{"compound": "Hg2Cd3Se4Te", "space_group": "No. 44", "system": "ε_biax = -1% in the (100) plane", "method": "DFT (PBEsol)", "E_strain [meV per atom]": 1.518, "avg. in-plane stress (+ = tension) [GPa]": -0.740}
{"compound": "LiCu3ZrTe4", "space_group": "No. 215", "method": "r2SCAN meta-GGA", "directionally averaged hole effective mass (harmonic mean) [m_e]": 0.474, "median of the optical transition energies [eV]": 4.172}
{"compound": "CaRhPdGe2", "space_group": "I-4m2", "method": "DFT-LDA", "remark": "doubtful: it includes the strain energy of another functional's geometry", "formation enthalpy [eV/atom]": -0.77}
{"compound": "LuAgSi", "space_group": "No. 189", "system": "strained +1.12% in shear between [1-100] and [11-20]", "method": "DFT (PBEsol)", "density of electronic states g(E) within roughly 0.2 eV on either side of the Fermi level [states/eV per atom]": 0.154, "E_strain [meV per atom]": 0.457, "shear stress component [GPa]": 0.712}
{"compound": "NiSeBr", "space_group": "C2/m", "method": "r2SCAN+rVV10", "volume [Å3/atom]": 23.8}
{"compound": "C7H7NO2Te4", "space_group": "No. 14", "method": "rVV10", "remark": "without LO-TO splitting", "highest optical phonon frequency at Γ [cm⁻¹]": 3358}
{"compound": "BeMg2SSe2", "space_group": "Imm2", "method": "DFT (PBEsol)", "remark": "without LO-TO splitting", "highest optical phonon frequency at Γ [cm⁻¹]": 509}
{"compound": "MgCd2Zn6", "space_group": "No. 12", "method": "r2SCAN meta-GGA", "density of electronic states g(E) within roughly 0.2 eV on either side of the Fermi level [states/eV per atom]": 0.235}